First-principles data

Task: estimate the r²SCAN result for Rh2AuIn2 (P4/mbm).
Answer: Re(ε) at 633 nm -4.1 and Im(ε) at 633 nm 15

Task: estimate the r²SCAN result for PdGaTeO6 (C2/c).
Answer: volume per atom 11 Å³/atom

Q: What does r²SCAN give for chalcopyrite AlGaN2?
A: The splitting of the top two valence bands is 0.00 eV.

Task: estimate the r²SCAN+U result for Cs2UF6 (Immm).
Answer: electron density-of-states effective mass 13 mₑ, conduction-band effective DOS at 300 K 1.2e+21 cm⁻³, energy difference from the first conduction band to the next with the same spin 0.01 eV, exchange splitting between the conduction band minima of the two spin channels 0.93 eV, effective hole mass 21 mₑ and hole DOS mass mdh 12 mₑ

Q: What does HSE give for CeHf7O16 (P1)?
A: The calculated energy gap is 3.7 eV.

Task: estimate the r²SCAN result for Ba3Ir4Ge16 (barium iridium germanide) (I4/mmm, no. 139).
Answer: ⟨V_Bader⟩(Ba) 25.5 Å³, ⟨V_Bader⟩(Ir) 22.7 Å³ and ⟨V_Bader⟩(Ge) 19.6 Å³

Q: What does r²SCAN give for YbFe4Al8 intermetallic (I4/mmm, no. 139)?
A: The modulus of rigidity is 84.8 GPa, the E is 204 GPa, the Poisson ratio is 0.20, the ρ_calc is 5.37 g/cm^3, the bulk modulus is 113 GPa and the universal anisotropy index (5G_V/GR + KV/KR − 6) is 0.33.

Task: estimate the r²SCAN+rVV10 shifted to the HSE06 gap result for MgMn2O8 (magnesium manganese oxide) (P-3m1, no. 164).
Answer: n⊥c (λ = 589 nm) 2.55 and real part of the refractive index for E ∥ c at 589 nm 2.59